First-principles data

| formula | system | functional | largest harmonic vibrational wave number ν̃ [1/cm] |
|---|---|---|---|
| Ge(C6H5O3)(OH)5²⁻ ion in water solution | octahedral, singlet, ligand bound by 1 phenolic O; ligand, in any protonation state: maltolate | B3LYP-D4/C-PCM with no outer waters | 3812 |